compound, symmetry, system, method, remark, result
Cd₃ZnSe₄, P4̄3m, -, DFT-LDA, -, hole effective mass mh* harmonically averaged over directions 0.122 m0
MgCd₃Zn₂Se₆, P3m1, -, TASK, -, hole effective mass mh* harmonically averaged over directions 0.501 m0
Mg₆SnO₈, Fm3̄m, ε_biax = +1.5% in the (001) plane, MS0, doubtful, hole effective mass mh* harmonically averaged over directions 1.577 m0
calcium oxide (CaO), Pm3̄m, under 2 GPa pressure, r2SCAN meta-GGA, -, hole effective mass mh* harmonically averaged over directions 0.733 m0
Sr₃Bi₂O₄Te₂, R3̄m, -, DFT-LDA, -, hole effective mass mh* harmonically averaged over directions 0.209 m0
C₄H₈N₁₀S₈, P1̄, -, r2SCAN+D4, doubtful, hole effective mass mh* harmonically averaged over directions 2.383 m0
cesium hydride (CsH), Pm3̄m, ε_biax = +1% in the (111) plane, vdW-DF-C09, -, hole effective mass mh* harmonically averaged over directions 0.430 m0; strain energy 0.490 meV/atom; mean in-plane stress σ∥ (positive = tensile) 0.289 GPa
LiSrHfNbO6, F-43m, -, r2SCAN meta-GGA, doubtful, hole effective mass mh* harmonically averaged over directions 1.470 m0